{"compound": "SiGe", "space_group": "P-4m2", "system": "+1.5% biaxial strain in the (100) plane", "method": "DFT-HSE06", "calculated band gap [eV]": 0.9, "measured": "Si0.5Ge0.5 (alloy, amorphous): optical gap 1.43 eV (film, hydrogenated a-Si,Ge:H, about 50 at.% Ge, magnetron sputtered, Tauc plot)"}
{"compound": "Cs₂Rb₂TeSe", "space_group": "No. 74", "method": "DFT-r2SCAN", "remark": "doubtful: it includes the strain energy of another functional's geometry", "formation energy [eV per atom]": -1.2}
{"compound": "Ti-Co-Ir compound TiCo₄Ir", "space_group": "No. 216", "method": "MACE-MPA-0 (machine-learned potential)", "formation energy [eV per atom]": -0.2}
{"compound": "Ti-Nb-Co-Al compound Ti₃NbCoAl₅", "space_group": "No. 99", "method": "DFT-PBEsol", "volume [Å³ per atom]": 15}
{"compound": "Pb4MnSe2Te3", "space_group": "I4mm", "system": "+1.2% biaxial strain in the (001) plane", "method": "DFT-PBEsol", "remark": "not the ground state", "calculated band gap [eV]": 0.2}
{"compound": "rutile SnO₂", "space_group": "No. 136", "method": "DFT-HSE06", "formation energy [eV per atom]": -1.7, "measured": "formation enthalpy -580.7 kJ/mol (tetragonal, 298 K)"}
{"compound": "NaO4Cl", "space_group": "P42/nmc", "method": "DFT (LDA)", "remark": "doubtful: it includes the strain energy of another functional's geometry", "formation energy [eV per atom]": -0.8, "measured": "NaO4Cl (Cmcm): formation enthalpy -383.3 kJ/mol (298 K)"}
{"compound": "Cu2CdSiTe4", "space_group": "Aem2", "method": "PBEsol+D3(BJ)", "formation energy [eV per atom]": 0.0}